Calculated properties

amorphous indium gallium zinc oxide with an atomic ratio of In:Ga:Zn = 1:3:6, Zn atom (bonded to 5 O; to 4 O without the defect; 3.00 Å from the defect) at an O vacancy (charge 0; the missing O was bonded to 2 Ga and 1 Zn; nearest metals Ga at 1.3 Å, Ga at 1.3 Å, Zn at 3.0 Å, Zn at 3.0 Å and Zn at 3.5 Å)
functional: LAK on r²SCAN geometries
remark: such values missed their lab check; a learned potential made the glass; includes a lasting rearrangement of the glass
⁶⁷Zn quadrupole coupling constant (C_Q): 18.4 MHz

InGaZnO4 (amorphous), Zn atom (bonded to 5 O; to 4 O without the defect; 2.54 Å from the defect) at interstitial H (charge -1; as a hydroxyl; nearest metals Zn at 2.5 Å, Zn at 2.5 Å, Ga at 2.7 Å, In at 2.9 Å and Ga at 3.0 Å)
functional: LAK on r²SCAN geometries
remark: such values missed their lab check; a learned potential made the glass; it may ionize in a larger cell; metals trap two of the electrons, and in HSE06 such forms are almost never as stable as charge +1
⁶⁷Zn quadrupole coupling constant (C_Q): -24.4 MHz

amorphous indium gallium zinc oxide with an atomic ratio of In:Ga:Zn = 5:1:6, Zn atom (bonded to 4 O; 3.21 Å from the defect) at an O vacancy holding two H (charge +2; as one H on metal and a hydroxyl; the missing O was bonded to 2 In and 1 Ga; nearest metals Ga at 1.7 Å, In at 2.1 Å, Zn at 3.2 Å, In at 3.3 Å and Zn at 3.4 Å)
functional: r2SCAN meta-GGA
remark: such values missed their lab check; a learned potential made the glass
⁶⁷Zn quadrupole coupling constant (C_Q): -19.9 MHz
asymmetry parameter η of the electric field gradient tensor: 0.52

indium zinc oxide (amorphous, 1 In per 3 Zn), Zn atom (bonded to 3 O; to 4 O without the defect; 1.76 Å from the defect) at an O vacancy (charge 0; the missing O was bonded to 1 In and 3 Zn; nearest metals Zn at 1.7 Å, Zn at 1.8 Å, In at 2.0 Å, Zn at 2.4 Å and In at 3.3 Å)
functional: r2SCAN meta-GGA
remark: such values missed their lab check; a learned potential made the glass
⁶⁷Zn quadrupole coupling constant (C_Q): 12.2 MHz
asymmetry parameter η of the electric field gradient tensor: 0.26

amorphous indium gallium zinc oxide with an atomic ratio of In:Ga:Zn = 2:1:2, Zn atom (with a share of the trapped electrons; neighbours O at 1.97, 2.02 and 2.19 Å; nearest metal Ga at 2.55 Å; 1.58 Å from the defect) at an O vacancy (charge 0; the missing O was bonded to 1 In, 1 Ga and 1 Zn; nearest metals Ga at 1.5 Å, Zn at 1.6 Å, In at 2.2 Å, Zn at 3.3 Å and Zn at 3.4 Å)
functional: LAK on r²SCAN geometries
remark: such values missed their lab check; a learned potential made the glass
⁶⁷Zn quadrupole coupling constant (C_Q): 20.7 MHz
asymmetry parameter η of the electric field gradient tensor: 0.56

amorphous indium gallium zinc oxide with an atomic ratio of In:Ga:Zn = 1:1:2, Zn atom (bonded to 4 O at 1.91 to 2.06 Å), pristine, quenched model 1
functional: LAK on r²SCAN geometries
remark: such values missed their lab check; a learned potential made the glass
⁶⁷Zn quadrupole coupling constant (C_Q): 22.0 MHz

amorphous indium gallium zinc oxide with an atomic ratio of In:Ga:Zn = 3:1:1, Zn atom (bonded to 5 O; 3.83 Å from the defect) at interstitial H (charge -1; as a hydroxyl; nearest metals In at 2.5 Å, Zn at 2.7 Å, In at 2.7 Å, In at 2.8 Å and In at 3.1 Å)
functional: HSE06 on r²SCAN geometries
remark: such values missed their lab check; a learned potential made the glass; it may ionize in a larger cell; metals trap two of the electrons, and in HSE06 such forms are almost never as stable as charge +1; includes a lasting rearrangement of the glass
⁶⁷Zn quadrupole coupling constant (C_Q): 28.6 MHz

indium zinc oxide (amorphous, 1 In per 5 Zn), Zn atom (bonded to 4 O; 2.90 Å from the defect) at interstitial H (charge -1; as H on metal; nearest metals Zn at 1.6 Å, Zn at 1.9 Å, Zn at 2.4 Å, Zn at 2.4 Å and Zn at 2.9 Å)
functional: r2SCAN meta-GGA
remark: such values missed their lab check; a learned potential made the glass; usually not the lowest form at this charge
⁶⁷Zn quadrupole coupling constant (C_Q): -17.1 MHz
asymmetry parameter η of the electric field gradient tensor: 0.82

amorphous indium gallium zinc oxide with an atomic ratio of In:Ga:Zn = 2:2:1, Zn atom (bonded to 4 O at 1.86 to 2.19 Å), pristine, quenched model 1
functional: r²SCAN with semicore states
remark: such values missed their lab check; a learned potential made the glass
⁶⁷Zn quadrupole coupling constant (C_Q): 38.5 MHz

amorphous indium gallium zinc oxide with an atomic ratio of In:Ga:Zn = 1:1:4, Zn atom (bonded to 5 O; 3.94 Å from the defect) at interstitial H (charge -1; as a hydroxyl; nearest metals Zn at 2.2 Å, Zn at 2.4 Å, Zn at 2.4 Å, Ga at 2.6 Å and In at 2.9 Å)
functional: HSE06 on r²SCAN geometries
remark: such values missed their lab check; a learned potential made the glass; it may ionize in a larger cell; metals trap two of the electrons, and in HSE06 such forms are almost never as stable as charge +1
⁶⁷Zn quadrupole coupling constant (C_Q): -27.1 MHz